First-principles data

Q: What does r²SCAN give for Fe2InTh2 (space group Cmmm)?
A: The g(E_F) is 0.83 per eV per atom.

Task: estimate the r²SCAN result for ScNi12B6 (space group R-3m).
Answer: worst-axis ρ_0λ 15.1 ×10⁻¹⁶ Ω m²

Q: What does r²SCAN give for HfPd6Te (space group P4/mmm)?
A: The plasma frequency ω_p is 3.67 eV, the root mean square (RMS) electron velocity on the Fermi surface is 3.94 ×10⁵ m/s, the bulk resistivity × electron mean free path is 16.3 ×10⁻¹⁶ Ω m², the lowest free-carrier plasma energy is 3.15 eV, the maximum plasma frequency is 3.91 eV and the product of resistivity and electron mean free path along the most favourable axis is 14.6 ×10⁻¹⁶ Ω m².

Q: What does r²SCAN give for Fe3IrP8 (space group P2/m)?
A: The plasma frequency ω_p is 1.69 eV, the root mean square (RMS) electron velocity on the Fermi surface is 3.18 ×10⁵ m/s, the bulk resistivity × electron mean free path is 59.3 ×10⁻¹⁶ Ω m², the lowest free-carrier plasma energy is 0.97 eV, the maximum plasma frequency is 2.18 eV and the product of resistivity and electron mean free path along the most favourable axis is 37.3 ×10⁻¹⁶ Ω m².

Task: estimate the r²SCAN result for Ca3Au2Zn4 (space group C2/m).
Answer: shear modulus μ 19.6 GPa, modulus of elasticity 52.3 GPa, Poisson ratio 0.34, mass density 6.58 g cm⁻³, bulk modulus 46.6 GPa and universal anisotropic index 0.81

Task: estimate the r2SCAN+rVV10 result for Na4ThSe4 (space group C2/m).
Answer: m_h* along b 0.63 m_0, hole eff. mass (13° from ab-plane normal) 3.0 m_0 and hole band mass in a direction inclined at 13° to [100] 8.8 m_0

Task: estimate the r²SCAN result for Ag2Ga3Zn2 (space group C2/m).
Answer: formation enthalpy 0.1 eV atom⁻¹

Task: estimate the r²SCAN result for B2Co5Mg2Zn (space group P4/mbm).
Answer: V_zz at the Mg nucleus -0.50 ×10²¹ V/m², magnesium electric field gradient (EFG) asymmetry parameter 0.37, size of the Mg NMR quadrupolar coupling C_Q 2.39 MHz, highest Mg NQR frequency 0.698 MHz, V_zz at the Zn nucleus 0.89 ×10²¹ V/m² and zinc electric field gradient (EFG) asymmetry parameter 0.23

Q: What does r2SCAN+rVV10 give for NaCu3ZrTe4 (space group P-43m)?
A: The electron DOS mass m_de is 3.8 m_0, the electron effective density of states (Nc) at room temperature is 1.8e+20 cm^-3, the energy separation to the next conduction band is 0.20 eV, the m_h is 0.72 m_0, the m_h* (DOS) is 1.6 m_0 and the valence band effective density of states N_v at room temperature is 5.2e+19 cm^-3.

Task: estimate the r²SCAN result for Ce3Pt5Si (space group Imma).
Answer: magnetic moment per atom 0.3 μ_B/atom

Task: estimate the r²SCAN result for NaO6SbTe (space group P-31c).
Answer: calculated band gap E_g 3.3 eV

Task: estimate the r2SCAN+rVV10 result for ReTe2Cl12 (space group P-1).
Answer: hole mass along the a-axis 2.3 m_0

Task: estimate the r²SCAN result for Pt6AlGe (space group P4/mmm).
Answer: bulk modulus 238 GPa

Task: estimate the r²SCAN result for Lu4O4Se3 (space group Amm2).
Answer: average volume per atom 17 Å³ per atom

Task: estimate the r²SCAN result for AsFeHf (space group P4/nmm).
Answer: worst-axis ρ_0λ 36.1 ×10⁻¹⁶ Ω m²

Q: What does r2SCAN+rVV10 give for C20H36N2O4 (space group P-1)?
A: The electron DOS mass m_de is 8.8 m_0, the electron effective density of states (Nc) at room temperature is 6.6e+20 cm^-3, the energy separation to the next conduction band is 1.00 eV, the m_h is 31 m_0, the m_h* (DOS) is 17 m_0 and the valence band effective density of states N_v at room temperature is 1.7e+21 cm^-3.

Task: estimate the r2SCAN+rVV10 result for ScBr2Cl (space group C2/m).
Answer: average volume per atom 29 Å³ per atom

Q: What does r2SCAN+rVV10 give for C15H15NO4 (space group P-1)?
A: The average Bader charge of C is 0.30 e, the average Bader charge of H is 0.10 e, the average Bader charge of O is -1.18 e and the average Bader charge of N is -1.31 e.

Q: What does r2SCAN shifted to the HSE06 gap give for F9SnTl3Zn2 (space group P-3m1)?
A: The long-wavelength refractive index is 1.87, the optical dielectric constant is 3.49, the n(589 nm) is 1.92, the long-wavelength birefringence is 0.012, the birefringence at 589 nm is 0.019 and the constringence is 23.

Task: estimate the r2SCAN+rVV10 result for Ca6PSSb2 (space group P2_1/c).
Answer: average Bader volume of Ca 16.1 Å3, average Bader volume of Sb 60.3 Å3, average Bader volume of P 41.2 Å3 and average Bader volume of S 36.3 Å3

Task: estimate the r²SCAN result for K2O6S2Se (space group P2_1/c).
Answer: electron effective mass 12.00 m_0

Task: estimate the r²SCAN result for Au2InSb (space group Pm).
Answer: real part of the dielectric constant at a wavelength of 633 nm -25 and ε_2 at 633 nm 21

Task: estimate the r2SCAN+rVV10 result for La4SSe3 (space group Cmmm).
Answer: C44 18.6 GPa, C55 84.3 GPa and C66 19.5 GPa

Task: estimate the r²SCAN result for Al4Sr5 (space group C2/m).
Answer: average Bader volume of Sr 24.8 Å3 and average Bader volume of Al 47.6 Å3